With r2SCAN, we obtain for LiYGe (P-62m) a density of 4.56 g/cm³, an energy above competing phases of -88 meV/atom, a cohesive energy of 4.02 eV/atom and a states at Fermi level of 0.04 per eV per atom.

Calculations on ullmannite-type BiIrSe with r2SCAN+rVV10 yield a density of 12.62 g/cm³, an energy above competing phases of -79 meV/atom and a cohesive energy of 4.57 eV/atom. As measured, it has a density of 12.82 g/cm³ (pyrite type, 298 K, ordered, X-ray density).

Calculations on ScWO4 (Cmmm) with r2SCAN+U yield a density of 6.93 g/cm³ and an energy above competing phases of -14 meV/atom.

With r2SCAN+rVV10, we obtain for Na2Ba3 (I4/mmm) a density of 2.77 g/cm³, an energy above competing phases of 23 meV/atom, a cohesive energy of 1.78 eV/atom and a states at Fermi level of 0.85 per eV per atom.

Calculations on La7GeP5 (Cmcm) with r2SCAN+rVV10 yield a density of 5.29 g/cm³, an energy above competing phases of -5 meV/atom, a cohesive energy of 5.54 eV/atom and a states at Fermi level of 0.24 per eV per atom.

Calculations on SrMg2F6 (P-31m) with r2SCAN yield a density of 3.39 g/cm³, an energy above competing phases of 21 meV/atom and a cohesive energy of 5.11 eV/atom.

Calculations on Ni3Pd4 (C2/m) with r2SCAN yield a density of 10.73 g/cm³, an energy above competing phases of 50 meV/atom, a cohesive energy of 4.30 eV/atom and a states at Fermi level of 1.01 per eV per atom.

With r2SCAN, we obtain for V8Ru (R-3) a density of 7.11 g/cm³, an energy above competing phases of 0 meV/atom, a cohesive energy of 5.03 eV/atom and a states at Fermi level of 1.18 per eV per atom.

Calculations on GaGe2Sb (R3m) with r2SCAN yield a density of 5.40 g/cm³, an energy above competing phases of 61 meV/atom, a cohesive energy of 3.34 eV/atom and a states at Fermi level of 0.02 per eV per atom.

With r2SCAN+rVV10, we obtain for HgCdS2 (P3m1) a density of 6.18 g/cm³, an energy above competing phases of 25 meV/atom and a cohesive energy of 2.55 eV/atom.

With r2SCAN, we obtain for Sc6Sb5Se (C2/m) a density of 5.39 g/cm³, an energy above competing phases of 3 meV/atom, a cohesive energy of 4.53 eV/atom and a states at Fermi level of 0.23 per eV per atom.

Calculations on Bi4Te3S3 (R3m) with vdW-DF-cx yield a density of 7.40 g/cm³ and an energy above competing phases of 12 meV/atom.

Calculations on Y2CF2 (P-3m1) with r2SCAN yield a density of 5.15 g/cm³, an energy above competing phases of -105 meV/atom and a cohesive energy of 6.23 eV/atom.

Calculations on Co2NbGa (F-43m) with r2SCAN yield a density of 8.56 g/cm³, an energy above competing phases of 291 meV/atom, a cohesive energy of 4.73 eV/atom and a states at Fermi level of 0.29 per eV per atom.

With r2SCAN, we obtain for Fe4B (Pm-3m) a density of 6.69 g/cm³, an energy above competing phases of 349 meV/atom, a cohesive energy of 4.77 eV/atom and a states at Fermi level of 1.00 per eV per atom. Experiment gives Fe4B (amorphous) a density of 7.51 g/cm³.

With r2SCAN+rVV10, we obtain for fluorite CdF2 (Fm-3m) a density of 6.45 g/cm³, an energy above competing phases of -869 meV/atom and a cohesive energy of 3.53 eV/atom. In the lab, it shows a density of 6.33 g/cm³ (298 K) and a cohesive energy of 229.8 kcal/mol.

With r2SCAN+rVV10, we obtain for CuSbS3 (R-3) a density of 4.52 g/cm³, an energy above competing phases of 38 meV/atom and a cohesive energy of 3.48 eV/atom.

Calculations on LiSc2Mg8 (I4/mmm) with r2SCAN yield a density of 1.98 g/cm³, an energy above competing phases of 9 meV/atom, a cohesive energy of 2.15 eV/atom and a states at Fermi level of 0.58 per eV per atom.

With r2SCAN+U, we obtain for LiWP2O7 (C2) a density of 4.86 g/cm³ and an energy above competing phases of 14 meV/atom.

With r2SCAN, we obtain for CePd2Al3 (P6/mmm) a density of 6.63 g/cm³, an energy above competing phases of -52 meV/atom, a cohesive energy of 4.69 eV/atom and a states at Fermi level of 0.59 per eV per atom.

With r2SCAN, we obtain for LaHfPd6 (Fm-3m) a density of 11.66 g/cm³, an energy above competing phases of 22 meV/atom, a cohesive energy of 5.19 eV/atom and a states at Fermi level of 0.12 per eV per atom.

Calculations on Ta2Mo (I4/mmm) with r2SCAN yield a density of 14.83 g/cm³, an energy above competing phases of -2 meV/atom, a cohesive energy of 7.29 eV/atom and a states at Fermi level of 0.92 per eV per atom.

With r2SCAN, we obtain for Pr5Co2B6 (R-3m) a density of 6.80 g/cm³, an energy above competing phases of 12 meV/atom and a states at Fermi level of 0.28 per eV per atom.

With r2SCAN, we obtain for AgHgSF (Pmma) a density of 7.37 g/cm³, an energy above competing phases of 9 meV/atom and a cohesive energy of 2.54 eV/atom.